| compound | theory | remark | nearest-neighbour Ti_ads–Al_surf distance [angstrom] | shortest Ti(adsorbate)–Ti(surface) bond length [angstrom] | nearest-neighbour C_ads–Al_surf distance [angstrom] | nearest-neighbour I_ads–Al_surf distance [angstrom] | internal Ti-C bond length of the adsorbate [angstrom] | d_max(C-C) within the adsorbate [angstrom] |
|---|---|---|---|---|---|---|---|---|
| Ti(CH3C(CH2)CH3)I3(ads) on Al3Ti(110) (Al termination) | rev-vdW-DF2 | some starts fell apart, so it may be short-lived | 2.74 | 2.80 | 2.08 | 2.72 | 2.45 | 1.55 |